Calculated properties

## bare (110) face of molybdenum, reaction Ru(tmm)(CO)3 → Ru(tmm)(CO)2* + CO* (Ru(tmm)(CO)3 = tricarbonyl(trimethylenemethane)ruthenium) at a full inhibitor layer of 3-hexyne (bound by hexyne → C6H9* + ½ H2; 3.3 per nm²), A = 1.54 nm², P = 10 Pa
transition-state theory on optB88-vdW//r2SCAN+rVV10 results
remark: not checked against measurements; from a constrained structure, not a true saddle; with estimated vibrations
Arrhenius activation energy of the reaction from the adsorbed state at 250 °C: 1.72 eV
log10 of the rate constant from the adsorbed state in s⁻¹ at 250 °C: -5.8
log10 of the rate constant of the reverse reaction in s⁻¹ at 250 °C: -4.0
decadic logarithm of the reaction probability per incident molecule at 250 °C: -18.4

## monoclinic ZrO2(-111) hydroxylated to 4.5 bridged OH groups/nm², N atom (in C11H24HfN3; bonded to 2 C and Hf; N-C 1.44 to 1.45 Å, N-Hf 2.04 Å) of reacted HfCp(NMe2)3 (turned into C11H24HfN3 (with H from the slab, on O)), 0.75 nm⁻² coverage
HSE06 ΔSCF on r2SCAN+rVV10 geometries results
remark: its lab check passed, but had no case like this; other products may be lower
EB(N 1s) (adsorbate-free surface E_vac = 0, calibrated to one experimental line): 402.46 eV

## O at the Cu(111)/TaN(0001) coincidence interface with Ta-terminated WC-type TaN, one solute per 0.66 nm² of interface, lattice-matched at 4:3 surface cells with a 30° twist, mismatch strain of -0.6% and -0.6% taken up by TaN
DFT-PBEsol results
remark: the same calculation in r2SCAN missed its lab check; an idealized interface, with no sites tried inside the TaN; the conductor would break within itself first
Δ(2γ_int) per solute atom in the Rice-Wang model, solute on the TaN fracture surface (negative = embrittling): -3.01 eV

## wurtzite AlN (P63mc), Ge on N's site, charge +2, spin 3/2, about C3v symmetry, nucleus: Al with 3 N at 1.84 Å and 1 Ge at 2.40 Å, 2.4 Å from the atom with the most spin, mean of 3 alike
DD-PBE0 on HSE06 geometries results
²⁷Al nuclear quadrupole coupling constant (NQCC): 17.5 MHz
spin density integrated over the atom's Voronoi cell: 0.166 electrons

## SiO2 on 4H-SiC(0001) and (000-1), Si on C's site (charge +1; spin moment 1 μB; 1.2 Å into the 4H-SiC from the interface at the Si face (0001) of 4H-SiC; nearest its centre are Si at 0.0 Å, Si at 2.2 Å and Si at 2.2 Å) in a stack
PBEsol on HSE06 geometries results
remark: atoms' shifts narrowly missed their lab check; one small model of the interface
defect-induced initial-state C 1s binding-energy shift for one atom 3.1 Å from the defect center (higher-valued of 2 site types at that distance): 0.75 eV
initial-state O 1s binding energy shift due to the defect, for a single atom 3.1 Å from the defect centre: 0.58 eV
initial-state C 1s BE shift due to the defect for the atom with the lower of 2 distinct values 3.2 Å from its center: 0.49 eV
defect-induced initial-state C 1s binding-energy shift for one atom 3.2 Å from the defect center (higher-valued of 2 site types at that distance): 0.83 eV
change in C 1s binding energy on introducing the defect (initial-state model, 3-atom average for the lower-valued of 2 kinds of site 3.3 Å from the defect centre): 0.40 eV
defect-induced initial-state C 1s binding-energy shift for one atom 3.3 Å from the defect center (higher-valued of 2 site types at that distance): 0.57 eV

## t-phase Hf0.5Zr0.5O2 (P42/nmc) with 6.25% Mg (cation-site basis) and 3.12% compensating O vacancies (O-site basis), polar-phase (001) in-plane lattice, ε∥ = +2%, this phase in its lowest-energy epitaxial orientation, single quasirandom Hf15Zr15Mg2O62 supercell
r2SCAN+rVV10 results
remark: the tetragonal cell is distorted, and is tetragonal only on average
effective coordination number (ECN) of O: 3.2
average bond length lav of O: 2.137 Å

## ferroelectric orthorhombic HfO2, Ca_i, in the lowest-lying minimum on its diffusion path
DFT (r2SCAN) results
remark: depends on the cell's size; a rival form or path lies close; not checked against measurements
lowest diagonal component of the elastic dipole tensor in its principal axes, for charge state +2 and a Fermi level at the valence band edge (positive if it swells the crystal): 24.9 eV
middle of the three eigenvalues of the elastic dipole P, charge state q = +2, Fermi level pinned at the VBM, P > 0 for expansion: 26.2 eV
highest elastic dipole principal value for the defect with charge +2, Fermi level at the top of the valence band (expansion positive): 32.5 eV

## amorphous SiO2 with a surface OH density of 4.1 nm⁻², band of the bend of OH bonded to Si (mixed with the Si-O stretch of OH bonded to Si; motion of the slab's own bonds; the 4th highest in wavenumber of 4 such; one mode per cell) at the reacting site before the step O-H* + Hf(NEtMe)4 → O-Hf(NEtMe)3* + HNEtMe, cell area 1.5 nm²
DFT-PBEsol results
remark: not checked against measurements; one small patch, and a learned potential made the glass; less sure, as it couples to atoms that were held
infrared intensity per cell for polarization perpendicular to the surface: 14 km/mol